- orthorhombic Ni3RuGeSi (Pmn21, #31): MACE-MPA-0 (machine-learned potential) average volume per atom 12.0 Å³/atom
- rhombohedral PbSiGe2 (R3m, #160): MS2 DOS near EF (about ±0.4 eV) 0.133 states/eV per atom
- rhombohedral Ag5CuSn6 (R-3, #148): RPBE calculated VBM–CBM gap 0.00 eV
- orthorhombic SrTaNO2 (Pmc21, #26), (010)-oriented surface, 11.5-Å-thick slab: DFT (PBEsol) electron affinity χ 3.67 eV
- monoclinic ordered Ta0.8Nb0.2C (C2/m, #12), (100)-oriented surface, 9.1-Å-thick slab: PET-OMAD-S (machine-learned potential) surface energy per unit area 3.69 J m⁻²
- monoclinic Bi3Sb3Se4Te5 (Cm, #8), two-dimensional crystal, thickness 1 layer: r2SCAN+D3(BJ)-ATM (remark: doubtful) electron affinity χ 4.34 eV
- La3Y3Nb2O14 (Pm): SevenNet-0 (machine-learned potential) bulk modulus B0 105 GPa
- hexagonal ZnSe, (11-20)-oriented surface, 8.1-Å-thick slab: GLLB-SC calculated direct band gap 3.538 eV; vs experimental value: bulk ZnSe (wurtzite, P63mc): band gap 2.8 eV
- orthorhombic TiHf2NbO8 (Pmmm, #47), neutral Ti-on-Hf antisite (Ti_Hf) (site 1 of 2), 36-atom simulation cell: optB88-vdW DOS near EF (about ±0.4 eV) 0.242 states/eV per atom
- WC-type TaN, neutral Ta vacancy (V_Ta), in the tantalum-rich limit, using a cell of 36 atoms: DFT (PBEsol) formation enthalpy 3.80 eV
- tetragonal PtPb4 (P4/nbm, #125), (100)-oriented surface, 13.4-Å-thick slab: DFT (PBE) (remark: doubtful: it includes the strain energy of another functional's geometry) surface energy per unit area 0.49 J m⁻²
- Hf2Si, (101) film, about 10 Å thick, with Ge for the outermost Si: DFT-LDA WF 3.78 eV